Calculated properties

AlN (000-1) surface, H-covered, neutral Y atom on Al's site, H on three top atoms in four, 1.00 nm² cell / r²SCAN+rVV10 / change in the cell's outward dipole (with Y in the second atomic layer, from the slab with Y in the sixth atomic layer): 0.00 e Å
alpha-quartz SiO2 (P3221, #154), Cu in an interstitial position neighboring Sn substituting for Si (Cu(i)–Sn(Si)), charge +2, spin 1/2, about C1 symmetry, nucleus: Cu with 4 O at 1.87 to 2.22 Å, part of the defect and with the most spin / hybrid DFT (HSE06) (remark: not checked against measurements) / nuclear quadrupole coupling constant e²qQ/h of ⁶³Cu: -79.0 MHz / nuclear quadrupole coupling asymmetry η: 0.80
a-In-Ga-O (cation ratio In:Ga = 1:2), O atom (bonded to 3 In and 1 Ga; 3.61 Å from the defect) at interstitial H (charge +1; as a hydroxyl; nearest metals Ga at 2.3 Å, Ga at 2.4 Å, In at 2.5 Å, Ga at 3.0 Å and In at 3.0 Å) / DFT (r2SCAN) (remark: such values missed their lab check; a learned potential made the glass) / ¹⁷O NMR quadrupolar coupling parameter C_Q: -1.30 MHz / asymmetry parameter of the nuclear quadrupole interaction: 0.58
an adlayer of CH3C on Ir(100), 1.19 nm² cell / RPBE//rev-vdW-DF2 (remark: a forced packing, past saturation) / average formation energy per adsorbate at a coverage of 10.9 nm⁻², relative to gas-phase CH4 and H2: 2.56 eV
4H-SiC (P63mc, #186), Sc substituting for Si neighboring Al substituting for Si (ScSi–AlSi), 4H polytype, charge -1, spin 1/2, on the hexagonal site of Si and the quasi-cubic site of Si, about Cs symmetry, nucleus: Al with 4 C at 1.95 to 1.99 Å, part of the defect, 1.99 Å from the atom with the most spin / hybrid DFT (HSE06) (remark: the isotropic part lacks core polarization) / principal ²⁷Al hyperfine coupling of smallest magnitude: -20.6 MHz / intermediate-magnitude principal value of the ²⁷Al hyperfine tensor: -27.0 MHz / largest-magnitude principal value of the ²⁷Al hyperfine tensor: -27.1 MHz
ZrO2(-111) (monoclinic, hydroxylated, bridging OH at 4.5 nm⁻²), N atom (bonded to 2 C and Zr) of intact adsorbed ZrCp(NMe2)3, coverage 0.75 per nm² / r²SCAN ΔSCF on r²SCAN+rVV10 geometries (remark: not checked against measurements; partly dissociated, with a bond stretched by over 18%; a bond of the surface opens) / N 1s chemical shift relative to N bonded to 2 C and Zr in gaseous cyclopentadienyltris(dimethylamido)zirconium, averaged over 3 such atoms: -0.89 eV / initial-state part of the N 1s shift (relative to N bonded to 2 C and Zr in gaseous ZrCp(NMe2)3, a mean over 3 such atoms): 0.01 eV / final-state (screening) part of the N 1s shift (relative to N bonded to 2 C and Zr in gaseous ZrCp(NMe2)3, a mean over 3 such atoms): -0.90 eV
interstitial hydrogen near the Al2O3/Si(001) heterointerface, 3.7 Å into the Si from interface 1, the upper (001) face of Si against Al2O3, bonded to 2 Si at charge +1, bonded to 1 Si at charge -1, Fermi level at the VBM of Si, against H2 molecules / hybrid DFT (HSE06) (remark: one site in one model; not checked against measurements) / E_f (q = 0): 1.47 eV / E_f (q = -1): 2.28 eV
H2(ads) → 2 H(ads) on Co/Si-terminated CoSi(100), H precoverage 17.9 nm⁻², 1.17 nm² cell / RPBE//rev-vdW-DF2 (remark: not checked against measurements) / energy of reaction with all species adsorbed separately: 0.23 eV